First-principles data

## tetragonal MnSnO$_4$ (I4$_1$md)
r2SCAN results
shear modulus: 102 GPa
Young's modulus: 264 GPa

## orthorhombic CoPd$_2$Te$_2$ (Ibam)
r2SCAN results
remark: the magnetic order is undecided
largest atomic moment: 0.43 μB
magnetisation: 0.00 T
size of the spin polarisation at Fermi level: 0.00 %
lead of parallel spins over the best other order: -1 meV per magnetic atom